With r²SCAN+rVV10, we obtain for trigonal Ta2C (0001) on orthorhombic Si2N2O (110) a shortest distance across of 2.06 Å and an interface dipole of 0.856 eV.